Simulation summary

rhombohedral ordered Sn0.5Ge2.5N4 [No. 166]
functional: PBE+D3(BJ)
remark: doubtful
orientationally averaged effective hole mass (harmonic average): 0.834 m_0

tetragonal InO8Si2Ta [No. 119]
functional: revTPSS
orientationally averaged effective hole mass (harmonic average): 2.453 m_0

rhombohedral ordered In0.75Al0.25P0.5As0.5 [No. 160], uniaxial strain ε = +1.5% along [1-100]
functional: PBE
remark: doubtful: the gap is so narrow that the bands may be inverted
orientationally averaged effective hole mass (harmonic average): 0.069 m_0

monoclinic GeN4Si2 [No. 6]
functional: RPBE
orientationally averaged effective hole mass (harmonic average): 1.179 m_0

orthorhombic As2GaK2Na [No. 72], -1% biaxial strain parallel to (001)
functional: SCAN
remark: doubtful
orientationally averaged effective hole mass (harmonic average): 0.467 m_0

tetragonal ordered Hf0.25Zr0.75O2 [No. 115], -0.8% biaxial strain parallel to (001)
functional: rev-vdW-DF2
remark: doubtful
orientationally averaged effective hole mass (harmonic average): 1.221 m_0

hexagonal ordered W0.5Mo0.5Te2 [No. 187]
functional: PBE
remark: doubtful
orientationally averaged effective hole mass (harmonic average): 0.557 m_0

cubic perovskite KPbBr3 [Pm-3m]
functional: LDA
orientationally averaged effective hole mass (harmonic average): 0.116 m_0
G_Hill: 8.47 GPa
VRH Young's modulus: 22.74 GPa
c11: 60.14 GPa
c12: 6.05 GPa

Br6MgSn, freestanding sheet
functional: PBE+D3(BJ)
remark: doubtful
orientationally averaged effective hole mass (harmonic average): 1.083 m_0

rhombohedral BrMg2P [No. 166]
functional: PBE
remark: doubtful
orientationally averaged effective hole mass (harmonic average): 0.371 m_0

trigonal ordered ZnSe0.5Te0.5 [No. 156]
functional: SCAN
orientationally averaged effective hole mass (harmonic average): 0.259 m_0

orthorhombic BaHfO6PbSr [No. 25]
functional: r²SCAN
remark: doubtful
orientationally averaged effective hole mass (harmonic average): 1.248 m_0

trigonal BiClCuP [No. 156]
functional: PBE+D3(BJ)
orientationally averaged effective hole mass (harmonic average): 0.541 m_0

orthorhombic HfO8Si3 [No. 65]
functional: PBE
orientationally averaged effective hole mass (harmonic average): 1.711 m_0

Sr2BiTaO6 [Pmm2], at 4 GPa
functional: PBEsol
remark: doubtful
orientationally averaged effective hole mass (harmonic average): 1.153 m_0

rhombohedral AlLa3O6 [No. 155]
functional: PBEsol
remark: doubtful
orientationally averaged effective hole mass (harmonic average): 2.442 m_0